Simulation summary

Calculations on SnSi3Ge4 [Cm, No. 8] (Cm-ordered, unlike-pair fraction 46%) with PW91 (remark: doubtful: it includes the strain energy of another functional's geometry) yield an energy measured from that of the Cm ordering with an unlike-pair fraction of 42% of -6.756 meV/atom. Calculations on Nb3AsP2 [Cm] (Cm order with 25% unlike pairs) with DFT (LDA) (remark: doubtful: it includes the strain energy of another functional's geometry) yield an energy measured from that of the Cm ordering with an unlike-pair fraction of 42% of -4.248 meV/atom. Calculations on GaAl3As4 [Cc, No. 9] with DFT (r2SCAN) (remark: doubtful: it includes the strain energy of another functional's geometry) yield an energy measured from that of the Cm ordering with an unlike-pair fraction of 42% of -0.004 meV/atom. With PBE0, we obtain for In4AsP3 [Cm, No. 8] (Cm-ordered, unlike-pair fraction 46%) (remark: doubtful: it includes the strain energy of another functional's geometry) an energy measured from that of the Cm ordering with an unlike-pair fraction of 42% of -0.919 meV/atom. With DFT (PBE), we obtain for Cd4SeTe3 [Cm, No. 8] (Cm-ordered, unlike-pair fraction 46%) (remark: doubtful: it includes the strain energy of another functional's geometry) an energy measured from that of the Cm ordering with an unlike-pair fraction of 42% of -2.283 meV/atom. With PBE+D4, we obtain for InGa3As4 [Cm] (Cm order with 46% unlike pairs) (remark: doubtful: it includes the strain energy of another functional's geometry) an energy measured from that of the Cm ordering with an unlike-pair fraction of 42% of -3.828 meV/atom. With PBE+D3, we obtain for AlGa3N4 [Pm, No. 6] (remark: doubtful: it includes the strain energy of another functional's geometry) an energy measured from that of the Cm ordering with an unlike-pair fraction of 42% of -0.758 meV/atom.